{"formula": "antipolar orthorhombic (Pbca) Hf0.5Zr0.5O2 with Si on 3.12% of the cation sites and Ce on 3.12% of the cation sites", "case": "stress-free, one quasi-random Hf15Zr15SiCeO64 cell", "xc": "LDA", "remark": "not checked against measurements", "energy relative to the polar Pca21 phase [meV per formula unit]": 3.1}
{"formula": "tetragonal (P42/nmc) Hf0.5Zr0.5O2 co-doped with 12.5 at.% Y and 6.25 at.% W (cation basis)", "case": "no applied stress, one SQS realization with cell contents Hf13Zr13Y4W2O64", "xc": "r²SCAN+rVV10", "remark": "this method missed its lab check; the tetragonal cell is distorted, and is tetragonal only on average", "energy relative to the polar Pca21 phase [meV per formula unit]": -10.3}
{"formula": "orthorhombic antipolar ZrO2 (space group No. 61, Pbca) containing praseodymium on 6.25% of its cation sites and charge-balancing oxygen vacancies on 1.56% of its O sites", "case": "no applied stress, one SQS realization with cell contents Zr30Pr2O63", "xc": "r²SCAN+rVV10", "remark": "not checked against measurements", "energy relative to the polar Pca21 phase [meV per formula unit]": -6.9}
{"formula": "antipolar Pbca HfO2 co-doped with 6.25% Gd on the cation sublattice and 3.12% F on the anion sublattice", "case": "no applied stress, one SQS realization with cell contents Hf30Gd2O62F2", "xc": "r²SCAN+rVV10", "remark": "not checked against measurements", "energy relative to the polar Pca21 phase [meV per formula unit]": -16.2}
{"formula": "antipolar Pbca ZrO2 co-doped with 12.5% V on the cation sublattice and 6.25% N on the anion sublattice", "case": "no applied stress, one SQS realization with cell contents Zr28V4O60N4", "xc": "HSE06 on r²SCAN+rVV10 geometries", "remark": "not checked against measurements; the polar phase is strongly distorted; a more distorted form of the stress-free polar phase is lower", "energy relative to the polar Pca21 phase [meV per formula unit]": 49.5}
{"formula": "monoclinic (P21/c) HfO2 with Y on 6.25% of the cation sites and V on 6.25% of the cation sites", "case": "stress-free, one quasi-random Hf28Y2V2O64 cell", "xc": "r²SCAN", "remark": "not checked against measurements", "energy relative to the polar Pca21 phase [meV per formula unit]": -50.3}
{"formula": "tetragonal (P42/nmc) HfO2 co-doped with 12.5 at.% Al and 6.25 at.% W (cation basis)", "case": "no applied stress, one SQS realization with cell contents Hf26Al4W2O64", "xc": "LDA", "remark": "the same calculation in r2SCAN+rVV10 missed its lab check; the tetragonal cell is distorted, and is tetragonal only on average", "energy relative to the polar Pca21 phase [meV per formula unit]": -36.8}
{"formula": "m-Hf0.5Zr0.5O2 (space group P21/c) with substitutional Y at 3.12% of cation sites and H at 1.56% of anion sites", "case": "no applied stress, one SQS realization with cell contents Zr16Hf15YO63H", "xc": "LDA", "remark": "not checked against measurements", "energy relative to the polar Pca21 phase [meV per formula unit]": -40.4}
{"formula": "P21/c Hf0.5Zr0.5O2 with 3.12% of the cations replaced by Ca and 3.12% by W", "case": "no applied stress, one SQS realization with cell contents Hf15Zr15CaWO64", "xc": "PBEsol", "remark": "not checked against measurements", "energy relative to the polar Pca21 phase [meV per formula unit]": -50.3}
{"formula": "orthorhombic antipolar Hf0.5Zr0.5O2 (space group No. 61, Pbca) containing praseodymium on 6.25% of its cation sites and charge-balancing oxygen vacancies on 1.56% of its O sites", "case": "no applied stress, one SQS realization with cell contents Hf15Zr15Pr2O63", "xc": "PBEsol", "remark": "not checked against measurements", "energy relative to the polar Pca21 phase [meV per formula unit]": -8.0}
{"formula": "antipolar Pbca HfO2:Y (Y on 6.25% of cation sites, compensating O vacancies on 1.56% of O sites), adjacent cation planes normal to c of the polar phase filled with dopant in turn", "case": "supercell of Hf30Y2O63, σij = 0 for all components", "xc": "r²SCAN", "remark": "not checked against measurements", "energy relative to the polar Pca21 phase [meV per formula unit]": -15.2}
{"formula": "t-phase HfO2 (P42/nmc) with 18.8% Ho (cation-site basis) and 4.69% compensating O vacancies (O-site basis)", "case": "no applied stress, one SQS realization with cell contents Hf26Ho6O61", "xc": "HSE06 on r²SCAN+rVV10 geometries", "remark": "the same calculation in r2SCAN+rVV10 missed its lab check; the polar phase is strongly distorted; the tetragonal cell is distorted, and is tetragonal only on average; nearer to cubic than to tetragonal", "energy relative to the polar Pca21 phase [meV per formula unit]": -49.1}
{"formula": "tetragonal P42/nmc Hf0.5Zr0.5O2 co-doped with Al on 3.12% of cation sites and H on 1.56% of anion sites", "case": "no applied stress, one SQS realization with cell contents Zr16Hf15AlO63H", "xc": "r²SCAN+rVV10", "remark": "this method missed its lab check", "energy relative to the polar Pca21 phase [meV per formula unit]": 38.4}
{"formula": "t-phase Hf0.5Zr0.5O2 (P42/nmc) with 6.25% Na (cation-site basis) and 4.69% compensating O vacancies (O-site basis)", "case": "no applied stress, one SQS realization with cell contents Hf15Zr15Na2O61", "xc": "PBEsol", "remark": "the same calculation in r2SCAN+rVV10 missed its lab check; the tetragonal cell is distorted, and is tetragonal only on average", "energy relative to the polar Pca21 phase [meV per formula unit]": -49.8}
{"formula": "non-polar orthorhombic (Pbcn) HfO2 with Al on 3.12% of the cation sites and V on 3.12% of the cation sites", "case": "stress-free, one quasi-random Hf30AlVO64 cell", "xc": "r²SCAN+rVV10", "remark": "not checked against measurements", "energy relative to the polar Pca21 phase [meV per formula unit]": 30.0}
{"formula": "antipolar Pbca phase of Hf0.5Zr0.5O2 with La and P substituted on 6.25% and 6.25% of the cation sites, respectively", "case": "no applied stress, one SQS realization with cell contents Hf14Zr14La2P2O64", "xc": "PBEsol", "remark": "not checked against measurements; the polar phase is strongly distorted; a more distorted form of the stress-free polar phase is lower", "energy relative to the polar Pca21 phase [meV per formula unit]": -11.5}